DFT results

Crystal & Symmetry & Case & Method & Remark & Result \\
\hline
N$_2$ + H⁺ + 2e⁻ channel in the electron ionization of gas-phase N$_2$H & - & parent molecule: diazenyl radical & r²SCAN-D4//ωB97X-D3(BJ) & not checked against measurements; the neutral has a lower form & reaction threshold energy from thermochemistry at 0 K 13.57 eV \\
Ge & P63/mmc & Sb on Ge's site at the I3 (T2) stacking fault on (0001), charge +1 & PBEsol on rescaled r²SCAN geometries (VASP) & not checked against measurements & ΔE$_{seg}$ (site adjacent to the fault plane, nearest position, negative = segregation favored) 0.008 eV \\